We ran DD-RSH-CAM on a Zn interstitial in sellaite (magnesium fluoride) and found that its closest zinc–fluorine distance, charge state +1 is 1.94 Å and its closest zinc–fluorine distance, charge state 0 is 2.26 Å.
We ran r2SCAN on a Zn substitutional on Ca in calcium fluoride (Fm$\bar{3}$m, #225) and found that its closest zinc–fluorine distance, charge state 0 is 2.06 Å, its Zn off-site displacement, q = 0 is 0.00 Å, its closest zinc–fluorine distance, charge state -2 is 2.72 Å and its Zn off-site displacement, q = -2 is 0.01 Å.
We ran r2SCAN on interstitial Zn in α-AlF3 (R-3c) and found that its closest zinc–fluorine distance, charge state +2 is 1.98 Å and its closest zinc–fluorine distance, charge state 0 is 2.34 Å.